Formula	Space group	Functional	Result
monoclinic barium tellurite	P2_1/m	r²SCAN	electronic dielectric permittivity εel (r2SCAN meta-GGA) 3.72
tetragonal Co2Sr3O4Cl2	I4/mmm	r2SCAN+U	volume per atom 16.4 A^3/atom